Calculated properties

Within PBEsol, Rb2TeCl4I2 [I4/m] is found to have a volume of 35.0 Å³/atom.
Pd5AuBi4 [Immm] was studied in PBEsol, where its volume equals 20.7 Å³/atom.
Within r2SCAN, tetragonal RhPt₅ [#123] is found to have a volume of 15.1 Å³/atom.
Ba2SrCu3As3 [R32] was studied in PBEsol, where its volume equals 23.3 Å³/atom.